First-principles data

Task: estimate the DFT-r2SCAN result for Ti$_{2}$Pt$_{9}$Au [P4/mmm].
Answer: nearest neighbours (Ti–Pt) 2.67 Å, nearest neighbours (Pt–Pt) 2.74 Å and nearest neighbours (Pt–Au) 2.78 Å